compound  symmetry  method  g(E$_{F}$) [per eV per atom]
CuAgAu3  C2/m  r2SCAN meta-GGA  0.29
Zr$_{2}$FeZn$_{3}$  R$\bar{3}$m  r2SCAN meta-GGA  0.68
Cu$_{5}$GaAl$_{2}$  I4/mmm  r2SCAN meta-GGA  0.21
ZnNi5B2  Immm  r2SCAN meta-GGA  0.35
Y$_{3}$GeTe$_{2}$  Immm  r2SCAN+rVV10  0.32
Ta$_{2}$Ni$_{9}$Au  P4/mmm  r2SCAN meta-GGA  0.25
Ba3Au4Sn4  Immm  r2SCAN meta-GGA  0.57
YCoGa$_{2}$  Pnma  r2SCAN meta-GGA  0.52
Ti$_{2}$Mn$_{2}$Ir$_{2}$AlSi  P$\bar{4}$m2  r2SCAN meta-GGA  0.062
Sc$_{2}$CrC$_{2}$  C2/m  r2SCAN meta-GGA  0.38
LaRhPdSnAs  P4/nmm  r2SCAN meta-GGA  0.47
ZrTi$_{2}$Fe$_{3}$  P4/mmm  r2SCAN meta-GGA  0.78
EuZn$_{2}$As$_{2}$  P$\bar{3}$m1  r2SCAN meta-GGA  0.095
VMoNi$_{2}$  P4/mmm  r2SCAN meta-GGA  0.70
HfNi$_{2}$Si$_{2}$  I4/mmm  r2SCAN meta-GGA  0.47
Ag$_{7}$Te$_{3}$Se  Cm  r2SCAN+rVV10  0.39
V$_{6}$SiP  Pm$\bar{3}$  r2SCAN meta-GGA  1.14
MgPd$_{5}$Pt$_{6}$  Immm  r2SCAN meta-GGA  1.49
Sr$_{5}$Al$_{5}$Bi  P$\bar{6}$m2  r2SCAN meta-GGA  0.093
Mg$_{2}$FeNi$_{5}$B$_{2}$  P4/mbm  r2SCAN meta-GGA  0.48
Nb$_{3}$Co$_{2}$Si  Fd$\bar{3}$m  r2SCAN meta-GGA  0.75
Au3Cd  I4/mmm  r2SCAN meta-GGA  0.24
SrPt$_{3}$In$_{3}$  Pmmn  r2SCAN meta-GGA  0.46
MgTiB4  P6/mmm  r2SCAN meta-GGA  0.13